RPBE//rev-vdW-DF2 run on splitting of CHCO* into co-products CH* and CO* on the (0001) face of cobalt (remark: not checked against measurements) finished: energy of reaction with all species adsorbed separately = -0.51 eV
RPBE//rev-vdW-DF2 run on PtF4* -> PtF3* + F* on PtSi(011) with Si termination, in the b < a < c setting (remark: this method puts whole depositions too far uphill) finished: energy of reaction with all species adsorbed separately = -1.74 eV
RPBE//rev-vdW-DF2 run on hexagonal MoSi2(10-11) surface reaction MoO2Cl2(ad) + H(ad) → MoO2Cl(ad) + HCl(ad) (Si termination) (remark: this method puts whole depositions too far uphill) finished: energy of reaction with all species adsorbed separately = 0.72 eV
optB88-vdW//rev-vdW-DF2 run on the reaction SiHI3* → SiHI2* + I* on Si-terminated TaSi2(10-12) (remark: not checked against measurements; the surface itself rearranges) finished: energy of reaction with all species adsorbed separately = -1.42 eV
rev-vdW-DF2 run on AlH(CH3)2* + CuI* -> AlH(CH3)2I* + Cu* on Al-terminated θ-CuAl2 (001) (remark: this method puts whole depositions too far uphill; the surface itself rearranges) finished: energy of reaction with all species adsorbed separately = 0.25 eV
rev-vdW-DF2 run on SiI3N(CH3)2* → SiI2N(CH3)2* + I* on the Si-terminated NbSi2(10-12) surface (remark: not checked against measurements) finished: energy of reaction with all species adsorbed separately = -1.73 eV
RPBE//r2SCAN+rVV10 run on otherwise clean Si(001)-2x1 strained in plane by +1.5%, reaction SiH2* → SiH* + H* (decomposition of an adsorbed fragment; the group's H moves to a surface Si atom that is bonded to its site) bridging neighbouring atoms of two dimers in one row (Si and Si), cell cross-section 2.44 nm² parallel to the surface (remark: not checked against measurements; a bare dimer is flat rather than buckled in some state; a state with two lone dangling bonds may have a lower, spin-polarized form; on this stretched face a flat dimer may be lower) finished: reaction energy (negative = exothermic) = 0.14 eV
optB88-vdW//r2SCAN+rVV10 run on amorphous SiO2 with 4.1 OH per nm², reaction O-H* + Ru(C6H6)(chd) → O-Ru(C6H6)(chd·H)* (Ru(C6H6)(chd) = (benzene)(1,3-cyclohexadiene)ruthenium) at a full inhibitor layer of (dimethylamino)trimethylsilane (bound by SiMe3(NMe2) + H* → SiC3H9* + C2H7N; 2.8 per nm²), less one molecule per cell,, 1.45 nm² cell (remark: not checked against measurements; one patch of a glass that a learned potential made; the slab has a lower form) finished: reaction energy to the adsorbed products, relative to the separated reactants = -0.28 eV
optB88-vdW//rev-vdW-DF2 run on dissociation of adsorbed cyclo[CH2CH2CH2CH2CH] into cyclo[CH2CH2CH2CHCH]* and H* on Al/Rh-terminated RhAl(110) (remark: not checked against measurements) finished: energy of reaction with all species adsorbed separately = -0.54 eV
optB88-vdW//r2SCAN+rVV10 run on bare Cu(111) surface, reaction MoCl5 → MoCl4* + Cl* at a full inhibitor layer of 3-hexyne (bound by hexyne → C6H9* + ½ H2; 2.7 per nm²), less one molecule per cell,, cell footprint 1.48 nm² (remark: not checked against measurements; the inhibitors move aside, over an unknown barrier) finished: reaction energy to the adsorbed products, relative to the separated reactants = -2.61 eV
r2SCAN+rVV10//rev-vdW-DF2 run on the reaction CH3NCCH2* → CH2CNCH2* + H* on Si-terminated CoSi2(111) (remark: not checked against measurements) finished: energy of reaction with all species adsorbed separately = 1.04 eV
RPBE//rev-vdW-DF2 run on Al(CH3)2ClF* → Al(CH3)ClF* + CH3* on Al-terminated Al3Ti(110) (remark: this method puts whole depositions too far uphill) finished: energy of reaction with all species adsorbed separately = 0.05 eV